crystal  symmetry  method  result
cubic Ba2PaNpO6  Fm-3m  r2SCAN meta-GGA  Pa-site μ_spin magnitude (incl. SOC) 0.58 μ_B; Np-site μ_spin magnitude (incl. SOC) 2.51 μ_B; total spin magnetic moment with spin-orbit coupling 3.81 μB per formula unit
orthorhombic Tl3US4  Cmmm  r2SCAN+rVV10  U-site μ_spin magnitude (incl. SOC) 1.11 μ_B
tetragonal V2Rh2Au  P4/mbm  r2SCAN meta-GGA  V-site μ_spin magnitude (incl. SOC) 0.94 μ_B
monoclinic Hf2Cr4Ge3C3  C2/c  r2SCAN meta-GGA  Cr-site μ_spin magnitude (incl. SOC) 1.68 μ_B
tetragonal AmMo2Si2C  P4/mmm  r2SCAN meta-GGA  Am-site μ_spin magnitude (incl. SOC) 5.74 μ_B; total spin magnetic moment with spin-orbit coupling 5.92 μB per formula unit
cubic Rb2MnI6  Fm-3m  r2SCAN+U+rVV10  Mn-site μ_spin magnitude (incl. SOC) 4.16 μ_B; total spin magnetic moment with spin-orbit coupling 3.44 μB per formula unit
tetragonal CrSnO4  I-4m2  r2SCAN+U  Cr-site μ_spin magnitude (incl. SOC) 1.90 μ_B; total spin magnetic moment with spin-orbit coupling 2.00 μB per formula unit
tetragonal Ba2AgPuO6  I4/m  r2SCAN meta-GGA  Pu-site μ_spin magnitude (incl. SOC) 1.13 μ_B
Cs2Li2NbTe4  C222  r2SCAN+rVV10  Nb-site μ_spin magnitude (incl. SOC) 0.69 μ_B; total spin magnetic moment with spin-orbit coupling 1.00 μB per formula unit
V2RhIr  Cmmm  r2SCAN meta-GGA  V-site μ_spin magnitude (incl. SOC) 0.68 μ_B
cubic CuAmF6  Fm-3m  r2SCAN meta-GGA  Cu-site μ_spin magnitude (incl. SOC) 0.87 μ_B; Am-site μ_spin magnitude (incl. SOC) 4.41 μ_B; total spin magnetic moment with spin-orbit coupling 3.84 μB per formula unit
Cs2U2NpSe6  C2/m  r2SCAN+rVV10  U-site μ_spin magnitude (incl. SOC) 2.25 μ_B; Np-site μ_spin magnitude (incl. SOC) 3.53 μ_B; total spin magnetic moment with spin-orbit coupling 8.64 μB per formula unit
cubic U3Bi4  I-43d  r2SCAN+rVV10  U-site μ_spin magnitude (incl. SOC) 2.41 μ_B
CrHfN2  I41/amd  r2SCAN meta-GGA  Cr-site μ_spin magnitude (incl. SOC) 2.63 μ_B; total spin magnetic moment with spin-orbit coupling 2.90 μB per formula unit
Ce5Ta2O12  C2/m  r2SCAN+U  Ce-site μ_spin magnitude (incl. SOC) 0.93 μ_B; Ta-site μ_spin magnitude (incl. SOC) 0.16 μ_B
monoclinic Ac2CuUS6  C2/m  r2SCAN meta-GGA  U-site μ_spin magnitude (incl. SOC) 1.17 μ_B
Ca2CeWO6  R-3  r2SCAN+U  Ce-site μ_spin magnitude (incl. SOC) 0.93 μ_B; W-site μ_spin magnitude (incl. SOC) 0.41 μ_B; total spin magnetic moment with spin-orbit coupling 1.93 μB per formula unit
tetragonal CoIr  I41/amd  r2SCAN meta-GGA  Co-site μ_spin magnitude (incl. SOC) 1.84 μ_B; total spin magnetic moment with spin-orbit coupling 1.85 μB per formula unit
tetragonal Na2CaNpF8  I-4m2  r2SCAN meta-GGA  Np-site μ_spin magnitude (incl. SOC) 2.52 μ_B; total spin magnetic moment with spin-orbit coupling 2.88 μB per formula unit
monoclinic Tl3PaV2Te6  C2/m  r2SCAN+rVV10  Pa-site μ_spin magnitude (incl. SOC) 0.38 μ_B; V-site μ_spin magnitude (incl. SOC) 2.56 μ_B; total spin magnetic moment with spin-orbit coupling 5.97 μB per formula unit
TaFeRhPt  Pmmm  r2SCAN meta-GGA  Ta-site μ_spin magnitude (incl. SOC) 0.43 μ_B; Fe-site μ_spin magnitude (incl. SOC) 2.61 μ_B; total spin magnetic moment with spin-orbit coupling 1.95 μB per formula unit
trigonal Li3CmAs2  P-3m1  r2SCAN meta-GGA  abs(ms) on Cm (SOC) 6.66 μ_B; total spin magnetic moment with spin-orbit coupling 6.84 μB per formula unit
trigonal PuGa3  -  r2SCAN meta-GGA  Pu-site μ_spin magnitude (incl. SOC) 4.67 μ_B
monoclinic CuReBr6  C2/m  r2SCAN+rVV10  Cu-site μ_spin magnitude (incl. SOC) 0.42 μ_B; Re-site μ_spin magnitude (incl. SOC) 1.74 μ_B